First-principles data

| Crystal | Symmetry | System | Method | Remark | Electron affinity χ [eV] | lab value |
|---|---|---|---|---|---|---|
| Ge1 O2 (100) surface | #62 | thickness t = 4.8 Å | DFT (LDA) | - | 4.95 | - |
| Ga4 In2 Se1 Te5 | - | 2D slab | hybrid DFT (HSE06) | doubtful | 3.38 | - |
| rubidium strontium tantalum oxide (RbSr<sub>2</sub>TaO<sub>5</sub>) | #71 | (010) slab, thickness t = 12.5 Å | EV93 | - | 2.98 | - |
| lithium barium thorium sulfide (Li<sub>2</sub>Ba<sub>2</sub>ThS<sub>5</sub>) | #12 | (100) slab, thickness t = 12.0 Å | HSEsol | - | 2.61 | - |
| B-Ta<sub>2</sub>O<sub>5</sub> (001) surface | #15 | thickness t = 10.7 Å | DFT (r2SCAN) | - | 5.40 | Ta2O5 (phase not stated): electron affinity 3.3 eV |
| KBH4 | P42/nmc | (001) surface, 9.8 Å film | MS2 | - | 0.61 | - |
| Cs2BeO2 | C2/m | (010) surface, 5.9 Å film | SG4 | - | 0.88 | - |
| S3 Se1 Sn1 Zr1 | #31 | 2D slab, 2-layer slab | HISS+SOC | doubtful | 6.05 | - |